Calculated properties

With DFT (LDA), we obtain for the (110) surface of Ir4Pt [I4/m] (12.9 Å film) a work function of 5.47 eV.
Calculations on a nitrogen-on-oxygen substitution (N(O)) (site 3 of 5) in TiO2 [C2] (1 in 16) with DFT-PBEsol yield a net spin moment of the cell of 1 μB and a largest spin moment on one atom of 0.559 μB.
Calculations on a neutral missing oxygen atom (V(O)) (site 6 of 6) in MgZn5O6 [P3m1] (36-atom cell, from the pure elements) with DFT-PBEsol (remark: doubtful: it includes the strain energy of another functional's geometry) yield a formation energy of 5.41 eV.
With DFT-PBEsol, we obtain for an aluminum-on-germanium substitution (Al(Ge)) (site 6 of 7) in ordered Si0.25Ge1.75Mo [Pm] (14.3% Al) a lattice constant a of 6.251 Å, a lattice constant b of 3.402 Å, a lattice constant c of 8.631 Å, a mean distance from the doped site to its 8 nearest neighbours of 2.606 Å and a change in volume per atom of 0.059 %.
With HSE06@PBE, we obtain for NaBiF6 [Fm-3m] a calculated band gap of 5.23 eV.
Calculations on BaHCl(100) surface [P4/nmm] (6.5 Å film) with DFT-PBEsol yield a calculated band gap of 3.13 eV.
With vdW-DF-C09, we obtain for a silicon-on-bismuth substitution (Si(Bi)) in IrInBi [F-43m] (1 in 8) a density of states within about 0.4 eV of the Fermi level of 0.479 states/eV per atom.
Calculations on a neutral Na interstitial in Na3Ag2Cl5 [Immm] (30-atom cell, from the pure elements) with revPBE (remark: doubtful: it includes the strain energy of another functional's geometry) yield a formation energy of 0.66 eV.
Calculations on Ba2HfO4(001) surface [I4/mmm] (6.8 Å film) with HSE06@PBE yield a calculated band gap of 3.83 eV.
Calculations on A15 Nb3Bi with PET-OMat-S (machine-learned potential) yield a shear modulus (Hill average) of 37.45 GPa, a Young's modulus (Hill average) of 103.4 GPa, an elastic constant C11 of 215.6 GPa, an elastic constant C12 of 108.8 GPa, an elastic constant C44 of 29.44 GPa and a Poisson's ratio (Hill average) of 0.381.
Calculations on a neutral silicon self-interstitial (Si(i)) in 6R-CaSi2 [R-3m] (24-atom cell) with DFT-r2SCAN yield a density of states within about 0.4 eV of the Fermi level of 0.216 states/eV per atom.
With DFT-PBEsol, we obtain for MoSSe [P-3m1] a calculated smallest direct gap of 1.612 eV.